Computed values

r2SCAN meta-GGA run on Re (P63/mmc), cleavage on the (10-11) plane, cut between atomic planes 1.75 Å apart (remark: in r2SCAN the structure is unstable, or nearly so, even before it's strained) finished: cohesive stress at a rigid separation of 0.15 Å = 26.8 GPa, cohesive stress at a rigid separation of 0.3 Å = 41.8 GPa, cohesive stress at a rigid separation of 0.45 Å = 47.8 GPa, cohesive stress at a rigid separation of 0.54 Å = 48.6 GPa, cohesive stress at a rigid separation of 0.6 Å = 48.3 GPa, cohesive stress at a rigid separation of 0.8 Å = 45.1 GPa